Calculated properties

monolayer of MoS2, one impact of a neutral 25 eV N atom, incident along the normal, on a line that passes 1.44 Å from S at the top and 1.89 Å from S at the top, slab at 0 K
functional: RPBE molecular dynamics
remark: not checked against measurements; one trajectory, not a mean
kinetic energy of the transmitted N: 19.49 eV
share of its energy that the transmitted N keeps: 77.9 %